Task: estimate the LAK on r2SCAN geometries result for an O atom (bonded to 2 In, 1 Ga and 1 Zn; to 2 In and 1 Ga without the defect; 3.02 Å from the defect) at an O vacancy holding one H (charge -1; as H on metal; the missing O was bonded to 2 In and 1 Ga; nearest metals Zn at 1.5 Å, In at 1.9 Å, Zn at 2.1 Å, Zn at 2.6 Å and Ga at 3.0 Å) in amorphous InGaZnO4 (cooled at 270 K/ps) (remark: such values missed their lab check; a learned potential made the glass; metals trap two of the electrons, and in HSE06 such forms are almost never as stable as charge +1; includes a lasting rearrangement of the glass).
Answer: ¹⁷O quadrupolar coupling constant C_Q -1.59 MHz